Computed values

When butanethiol adsorbed on amorphous HfO2 with 6.7 F per nm² (1.19 nm² cell) is calculated with r2SCAN+rVV10 (remark: not checked against measurements; includes a rearrangement of the surface; one patch of a glass that a learned potential made; the slab has a lower form), the non-dissociative adsorption energy (negative if bound) is -1.41 eV.
We ran rev-vdW-DF2//r2SCAN+rVV10 on tetrakis(dimethylamido)zirconium adsorbed on a full inhibitor layer of acetylacetone (enol) (bound by Hacac → C5H7O2* + ½ H2; 3.4 per nm²) on TiN (100), bare (in-plane cell area 1.78 nm²) (remark: not checked against measurements; its electronic state is in doubt) and found that its non-dissociative adsorption energy (negative if bound) is -0.60 eV.
We ran r2SCAN+rVV10 on tetrakis(tert-butoxo)hafnium adsorbed on a full inhibitor layer of butylphosphonic acid (bound by BuPO3H2 + OH* → PC4H10O3* + H2O; 3.4 per nm²), less one molecule per cell, on amorphous SiO₂ with 4.1 OH per 100 Å² of surface (in-plane cell area 1.45 nm²) (remark: not checked against measurements; one patch of a glass that a learned potential made; the slab has a lower form) and found that its non-dissociative adsorption energy (negative if bound) is -1.21 eV.
We ran optB88-vdW//r2SCAN+rVV10 on (cyclopentadienyl)tris(dimethylamido)hafnium adsorbed on a full inhibitor layer of pyridine (bound by pyridine → C5H4N* + ½ H2; 4.7 per nm²) on clean W(110) surface (in-plane cell area 1.48 nm²) (remark: not checked against measurements) and found that its non-dissociative adsorption energy (negative if bound) is -0.87 eV.
When MoO2Br2 adsorbed on a full inhibitor layer of acetic acid (bound by AcOH → C2H3O* + O* + ½ H2; 3.9 per nm²), less one molecule per cell, on clean Mo(110) surface (in-plane cell area 1.54 nm²) is calculated with r2SCAN+rVV10 (remark: not checked against measurements), the non-dissociative adsorption energy (negative if bound) is -3.12 eV.
We ran optB88-vdW//r2SCAN+rVV10 on dichlorobis(cyclopentadienyl)hafnium adsorbed on a full inhibitor layer of (dimethylamino)trimethylsilane (bound by SiMe3(NMe2) → SiC5H14N* + ½ H2; 1.9 per nm²), less one molecule per cell, on clean Ru(0001) surface (in-plane cell area 1.57 nm²) (remark: not checked against measurements) and found that its non-dissociative adsorption energy (negative if bound) is -1.51 eV.
We ran rev-vdW-DF2//r2SCAN+rVV10 on RuO4 adsorbed on a-MoO₃ surface (4.1 OH nm⁻²) representing the native oxide of molybdenum (in-plane cell area 1.46 nm²) (remark: not checked against measurements; one patch of a glass that a learned potential made) and found that its non-dissociative adsorption energy (negative if bound) is -0.35 eV.
When SnCl4 adsorbed on amorphous Al2O3 with 7.2 OH per nm² (1.11 nm² cell) is calculated with rev-vdW-DF2//r2SCAN+rVV10 (remark: not checked against measurements; one patch of a glass that a learned potential made; the slab has a lower form), the non-dissociative adsorption energy (negative if bound) is -1.24 eV.
When bis(cyclopentadienyl)cobalt adsorbed on a full inhibitor layer of butanethiol (bound by BuSH → C4H9S* + ½ H2; 6.1 per nm²), less one molecule per cell, on clean Cu(111) surface (in-plane cell area 1.48 nm²) is calculated with r2SCAN+rVV10 (remark: not checked against measurements), the non-dissociative adsorption energy (negative if bound) is -0.62 eV.
When MoCl5 adsorbed on a full inhibitor layer of aniline (bound by aniline + OH* → C6H6N* + H2O; 2.7 per nm²) on amorphous TiO₂ with 4.1 OH per 100 Å² of surface (in-plane cell area 1.46 nm²) is calculated with rev-vdW-DF2//r2SCAN+rVV10 (remark: not checked against measurements; includes a rearrangement of the surface; its electronic state is in doubt; one patch of a glass that a learned potential made), the non-dissociative adsorption energy (negative if bound) is -1.17 eV.
We ran HSE06-D3(BJ)//r2SCAN+rVV10 on H2 adsorbed on O-MoO₂Cl*-bearing amorphous Ta₂O₅ surface with 4.7 OH per nm², made by O-H* + MoO₂Cl₂ → O-MoO₂Cl* + HCl (in-plane cell area 1.27 nm²) (remark: not checked against measurements; one patch of a glass that a learned potential made; the precursor's own reaction is doubtful; the reference surface relaxed to a lower form; the slab has a lower form) and found that its non-dissociative adsorption energy (negative if bound) is -0.11 eV.
When ethanethiol adsorbed on amorphous Si₃N₄ film surface with NH₂ and NH site densities of 4.3 and 4.3 nm⁻², respectively (in-plane cell area 1.16 nm²) is calculated with HSE06-D3(BJ)//r2SCAN+rVV10 (remark: not checked against measurements; one patch of a glass that a learned potential made; the slab has a lower form), the non-dissociative adsorption energy (negative if bound) is -0.76 eV.